Calculated properties

We ran PBEsol+D3(BJ) on an atomically thin sheet of Sn2S3Se (space group P-1, no. 2) (1 layer) and found that its electron affinity χ is 5.2 eV.
We ran DFT-PBEsol on the (11-20) face of silver indium selenide (AgInSe2) (space group P3m1, no. 156) (8.6 Å film) and found that its electron affinity χ is 4.7 eV.
When an atomically thin sheet of GeSeTe (space group P21/m, no. 11) (1 layer) is calculated with DFT-HSE06, the electron affinity χ is 4.3 eV.
We ran DFT-PBEsol on the (010) face of BiYO4 (space group C2/c, no. 15) (16.6 Å film) and found that its electron affinity χ is 6.3 eV.
We ran r2SCAN+rVV10 on the (100) surface of Ag2GaBO4 (space group I-4) (9.7 Å film) and found that its electron affinity χ is 4.7 eV.
When the (100) face of MoAgLiO4 (space group I-4, no. 82) (10.1 Å film) is calculated with HSEsol, the electron affinity χ is 3.8 eV.
When the (010) face of ZnMgS2 (space group Pnma, no. 62) (3.7 Å film) is calculated with DFT-r2SCAN (remark: doubtful: the cells may differ in a second way, such as a distortion that only some of them made, so their differences needn't come from the stated change), the electron affinity χ is 2.9 eV.
When a (110) thin film of B4CO4 (about 12 Å thick (on the ordered crystal's own axes), with Se for the outermost O) is calculated with DFT-PBEsol, the electron affinity χ is 3.9 eV.